Computed values

r²SCAN predicts that Au substituting for Zn in CsYZnTe3 [Cmcm] (1 in 6) has a cell length a of 4.381 angstrom, a b-axis lattice constant of 17.22 angstrom, a length of lattice vector c of 11.68 angstrom, an average distance from the dopant site to its 4 nearest neighbors of 2.808 angstrom and a ΔV/V (per-atom volumes) of -0.676 %.
SG4 predicts that Zr-site Hf in monoclinic Rb₂ZrCl₂I₄ [No. 12] (1-in-4 replacement) (remark: doubtful: it includes the strain energy of another functional's geometry) has an energy of substitution of 0.0 eV.
HSE gives Bi-site Te (site 2 of 2) in trigonal RbKSn₂Bi₂ [No. 156] (1-in-8 replacement) a calculated energy separation between the highest filled and lowest empty states of 0.000 eV.
GGA-PBEsol gives Ta substituting for W in triclinic CuWO4 [P-1] (1 in 4) (remark: not the ground state) an energy of substitution of -1.0 eV.